[GGA-PBEsol] MgTiZn2 (Fm-3m): second-order elastic constant C44 = 81.18 GPa, unscreened plasma energy averaged over polarisation directions = 3.568 eV, orientation-averaged ρλ product = 17.66 10⁻¹⁶ Ω m², isotropic Poisson ratio (VRH) = 0.256, isotropic aggregate VP = 5.473 km/s, aggregate shear-wave velocity VS = 3.133 km/s
[PET-MAD-S 1.6 (machine-learned potential)] MgCdZn₂S₄ (#160): second-order elastic constant C44 = 18.87 GPa, isotropic Poisson ratio (VRH) = 0.341, isotropic aggregate VP = 5.049 km/s, aggregate shear-wave velocity VS = 2.479 km/s, Debye temperature from elastic constants = 297.0 K
[PET-OMAD-S (machine-learned potential)] RbKPdH2 (I4mm): second-order elastic constant C44 = 4.99 GPa, isotropic Poisson ratio (VRH) = 0.298, isotropic aggregate VP = 2.696 km/s, aggregate shear-wave velocity VS = 1.446 km/s, Debye temperature from elastic constants = 172.5 K
[EAM (force field)] Ta₃TiMo₂ (#123): second-order elastic constant C44 = 94.92 GPa, isotropic Poisson ratio (VRH) = 0.328, isotropic aggregate VP = 4.738 km/s, aggregate shear-wave velocity VS = 2.396 km/s, Debye temperature from elastic constants = 310.6 K
[SevenNet-l3i5 (machine-learned potential)] Cs₂K₂OCl₂ (#139): second-order elastic constant C44 = 7.34 GPa, isotropic Poisson ratio (VRH) = 0.273, isotropic aggregate VP = 3.199 km/s, aggregate shear-wave velocity VS = 1.789 km/s, Debye temperature from elastic constants = 181.9 K
[HSE06 hybrid DFT] PbCdSnTe₃ (#156): second-order elastic constant C44 = 12.86 GPa, isotropic Poisson ratio (VRH) = 0.346, isotropic aggregate VP = 2.962 km/s, aggregate shear-wave velocity VS = 1.436 km/s, Debye temperature from elastic constants = 152.1 K
[r2SCAN+rVV10] Mo4S3SeTe4 (P3m1): second-order elastic constant C44 = 14.84 GPa, isotropic Poisson ratio (VRH) = 0.204
[GGA-PBEsol] Sc₄YN₅ (#87): second-order elastic constant C44 = 153.3 GPa, isotropic Poisson ratio (VRH) = 0.197, isotropic aggregate VP = 9.209 km/s, aggregate shear-wave velocity VS = 5.658 km/s, Debye temperature from elastic constants = 815.6 K
[PET-MAD-S 1.6 (machine-learned potential)] BaMg4Pb2Si (P4/mmm): second-order elastic constant C44 = 29.44 GPa, isotropic Poisson ratio (VRH) = 0.202, isotropic aggregate VP = 3.937 km/s, aggregate shear-wave velocity VS = 2.405 km/s, Debye temperature from elastic constants = 263.1 K
[GGA-PBEsol] CsRb₂SbF₆ (#146): second-order elastic constant C44 = 8.50 GPa, maximum zone-centre vibrational frequency of the computational cell = 437.9 1/cm, energy of mixing ΔE_mix (reference states: Rb₃SbF₆ and Cs₃SbF₆, both in space group R3) = 1.347 meV atom⁻¹, isotropic Poisson ratio (VRH) = 0.340, isotropic aggregate VP = 2.702 km/s, aggregate shear-wave velocity VS = 1.331 km/s
[PET-OMAD-S (machine-learned potential)] Ga₄B₃Sb₇ (#160): second-order elastic constant C44 = 29.21 GPa, isotropic Poisson ratio (VRH) = 0.274, empirically predicted hardness HV = 5.139 GPa, isotropic aggregate VP = 4.321 km/s, aggregate shear-wave velocity VS = 2.411 km/s, Debye temperature from elastic constants = 278.7 K
[PET-OMAD-S (machine-learned potential)] BaMgAl (I4/mmm): second-order elastic constant C44 = 9.28 GPa, isotropic Poisson ratio (VRH) = 0.263, isotropic aggregate VP = 3.565 km/s, aggregate shear-wave velocity VS = 2.023 km/s, Debye temperature from elastic constants = 213.6 K
[PET-OMat-S (machine-learned potential)] ErRh2PtB (P4/mmm): second-order elastic constant C44 = 49.81 GPa, isotropic Poisson ratio (VRH) = 0.327, isotropic aggregate VP = 4.720 km/s, aggregate shear-wave velocity VS = 2.394 km/s, Debye temperature from elastic constants = 324.0 K
[GGA-PBEsol] CdHg₃Zn₂Te₆ (#156): second-order elastic constant C44 = 13.87 GPa, isotropic Poisson ratio (VRH) = 0.339, isotropic aggregate VP = 3.046 km/s, aggregate shear-wave velocity VS = 1.505 km/s, Debye temperature from elastic constants = 158.1 K
[GGA-PBEsol] TiIrBi (F-43m): second-order elastic constant C44 = 47.91 GPa, isotropic Poisson ratio (VRH) = 0.353, isotropic aggregate VP = 4.210 km/s, aggregate shear-wave velocity VS = 2.004 km/s, Debye temperature from elastic constants = 246.4 K
[PET-OMAD-S (machine-learned potential)] AgCd₂TlSe₄ (#121): second-order elastic constant C44 = 22.68 GPa, isotropic Poisson ratio (VRH) = 0.357, isotropic aggregate VP = 3.341 km/s, aggregate shear-wave velocity VS = 1.574 km/s, Debye temperature from elastic constants = 173.2 K